RPBE//r2SCAN+rVV10 gives the reaction Si-H* + SiH3(NSi2H6) → Si-NSi2H6* + SiH4 (ligand's swap with surface hydrogen) on 2×1-reconstructed Si(100) surface with each dimer atom capped by a single hydrogen atom (1.18 nm² supercell) (remark: not checked against measurements; the saddle covers only part of the step) a transition-state energy above the adsorbed reactants of 2.15 eV, a ΔETS (vs. separated reactants) of 2.50 eV, a reverse activation barrier Ea,r with respect to the adsorbed products of 1.81 eV and an effective activation barrier E_eff (maximum height of any state above any preceding state, desorption included) of 2.50 eV.
r2SCAN+rVV10 gives the reaction O-Hf(NEt2)3* + H2S → O-Hf(NEt2)2(SH)* + HNEt2 (co-reactant's ligand exchange; following O-H* + Hf(NEt2)4 → O-Hf(NEt2)3* + HNEt2; the grafted Hf is bonded to one O and one OH of the surface) on hydroxylated α-cristobalite SiO2(101) with 4.9 single silanols per nm² (1.63 nm² surface cell) (remark: this method missed its lab check on barriers; a higher saddle may lie on the way; a lower path may exist) a transition-state energy relative to the adsorbed state of 0.82 eV, an energy of the transition state above the separated reactants of 0.35 eV and an Eb,rev referenced to the adsorbed products of 1.08 eV.
optB88-vdW//r2SCAN+rVV10 predicts that the reaction N-H* + Ti(NMe2)4 → N-Ti(NMe2)3* + HNMe2 (Ti(NMe2)4 = tetrakis(dimethylamido)titanium) on NH2/NH-terminated amorphous Si3N4 (4.3 NH2/nm², 4.3 NH/nm²) (1.16 nm² supercell) (remark: r2SCAN+rVV10 missed its lab check on barriers; its edge-sharing tetrahedra may be unusually reactive; one patch of a glass that a learned potential made; the slab has a lower form) has a ΔE‡ (from the adsorbed state) of 0.54 eV and a saddle-point energy relative to the isolated reactants of -0.59 eV.
ωB97M-V//r2SCAN+rVV10 gives the etch step (*Ge)(*Si)SiF2 + HF(g) → (*Si)SiF3 + *GeH (HF breaking the Si-Ge back bond; once the site has reacted with 1 HF) on (100)-(2×1) Si0.5Ge0.5 with one H on each dimer atom (one Si at the site starts with bonds of 1.60 and 1.60 Å to F, 2.35 Å to another Si and 2.38 Å to Ge, simulation cell of 1.22 nm²) (remark: r2SCAN+rVV10 missed its lab check on barriers; one random arrangement of the alloy) a ΔE‡ relative to the adsorbed state of 1.59 eV, a ΔETS (relative to the separated reactants) of 1.42 eV, a reverse reaction barrier of 2.55 eV and an effective activation energy Ea,eff (largest uphill climb from any state to a later one) of 1.59 eV.
HSE06-D3(BJ)//r2SCAN+rVV10 gives the reaction O-H* + Mo(PhEt)2 → O-Mo(PhEt)(PhEt·H)* (Mo(PhEt)2 = bis(ethylbenzene)molybdenum) at a full inhibitor layer of butylphosphonic acid (bound by BuPO3H2 + OH* → PC4H10O3* + H2O; 5.4 per nm²) on amorphous Al2O3 with 7.2 OH per nm² (1.11 nm² cell) (remark: not checked against measurements; a surface atom is drawn up, over an unknown barrier; crowded by its periodic images; from a constrained structure, not a true saddle; one patch of a glass that a learned potential made; the reference layer relaxed to a lower form; the slab has a lower form) a ΔE‡ (from the adsorbed state) of 16.31 eV.
HSE06-D3(BJ)//r2SCAN+rVV10 with a ωB97M-V cluster correction gives the reaction Ge2H6(g) → GeH3* + GeH3* (dissociative adsorption) at the two atoms of one dimer (bare Ge and bare Ge) on H-terminated Ge(001)-(2×1) except at the reaction site (2.56 nm² surface cell) (remark: r2SCAN+rVV10 missed its lab check on barriers) a transition-state energy relative to the adsorbed state of 1.17 eV, an energy of the transition state above the separated reactants of 0.50 eV and a maximum uphill energy along the reaction pathway, from any state to any later one of 1.17 eV.
RPBE//r2SCAN+rVV10 predicts that the reaction SiMe3(NMe2) → SiMe3* + NMe2* (dissociative adsorption) on adsorbate-free amorphous HfO2 (1.19 nm² supercell) (remark: r2SCAN+rVV10 missed its lab check on barriers; one patch of a glass that a learned potential made) has a transition-state energy above the adsorbed reactants of 1.16 eV, a ΔETS (vs. separated reactants) of 1.35 eV, an Ea,rev of 1.76 eV and a maximum cumulative rise in energy from any state to a later one on the reaction profile, net of any dips of 1.35 eV.
HSE06-D3(BJ)//r2SCAN+rVV10 gives the reaction O-BCl2* + H2O → O-BCl(OH)* + HCl (co-reactant's ligand exchange; following O-H* + BCl3 → O-BCl2* + HCl; the grafted B is bonded to one O and one OH of the surface) on amorphous InGaZnO4 with 6.9 OH per nm² (1.16 nm² cell) (remark: r2SCAN+rVV10 missed its lab check on barriers; one patch of a glass that a learned potential made; the barrier may be largely the molecule's release from another site; the saddle covers only part of the step; the saddle may be that of another motion) a transition-state energy relative to the adsorbed state of 0.47 eV, an energy of the transition state above the separated reactants of -0.52 eV and a ΔE‡_overall, largest rise from any state to a subsequent one, desorption step included of 1.09 eV.